formula  case  method  remark  net Bader charge of the silicon atom under attack [e]  Bader charge of the molecule-derived O [e]
organosilicate glass (SiCOH) with CH3/Si = 2/3 (Si27C18O45H54 model)  reaction Si-CH3 + H2O → Si-OH + CH4 of one molecule with one Si-CH3 bond, product formed by breaking one 1.83 Å Si-C bond singled out for a low TS, attacked Si center bearing 3 O and 1 C, outgoing C attached to 3 H and 1 Si with its other bonds 111°, 111° and 111° from the one that breaks  r2SCAN+rVV10  the glass is a bond-switching model  3.27  -1.46